According to LAK on r2SCAN geometries, an O atom (neighbours Zn at 1.87 Å (which has 3 O), Zn at 2.02 Å (4 O), In at 2.13 Å (6 O); 2.38 Å from the defect) with the most spin in its sphere at interstitial H (charge 0; as H on metal; nearest metals Zn at 1.7 Å, Zn at 1.8 Å, Ga at 2.6 Å, Ga at 3.3 Å and Zn at 3.3 Å) in low-density non-crystalline InGaZnO4 (mass density 5.53 g/cm³) (remark: a learned potential made the glass; this form is never the stable one in HSE06) has a ¹⁷O Fermi contact term of -61.0 MHz, a principal ¹⁷O hyperfine coupling constant of smallest magnitude of -14.0 MHz, a principal ¹⁷O hyperfine coupling constant of intermediate magnitude of -15.0 MHz and a ¹⁷O HFC tensor principal value of greatest magnitude of -155 MHz.
At the DFT-LDA level, monoclinic (P21/c) Hf0.5Zr0.5O2 with S on 3.12% of the anion sites (cell and ions relaxed to zero stress, single Hf16Zr16O62S2 SQS cell) (remark: not checked against measurements) shows an average high-frequency dielectric constant ε_∞ of 5.44.
At the PBEsol + Landauer transport level, the nitrogen-containing Σ = 13 (510)[001] symmetrical tilt boundary in body-centred cubic Mo (interstitial solute, areal density 3.95 nm⁻²) (remark: the same calculation in r2SCAN missed its lab check on pure metals' clean boundaries; may not be converged) shows a change in specific resistance relative to the clean grain boundary of 0.292 fΩ m², a resistance-area product of 0.852 fΩ m², a mean electron reflectance of 52.0 % and an area-normalized Landauer conductance of 0.6104 ×10¹⁵ S/m².
At the scalar-relativistic CCSD(T) level, the Sr–Bi pair (neutral atoms, isolated) (lowest electronic state found, relative to the separated-atom limit) (remark: not checked against measurements) shows an interaction energy ΔE_int at 0.45 Å of 5180.3 eV, an interaction energy ΔE_int at 0.5 Å of 3710.0 eV, an interaction energy ΔE_int at 0.6 Å of 2049.9 eV, an interaction energy ΔE_int at 0.7 Å of 1215.4 eV, an interaction energy ΔE_int at 0.8 Å of 741.3 eV and an interaction energy ΔE_int at 0.9 Å of 462.5 eV.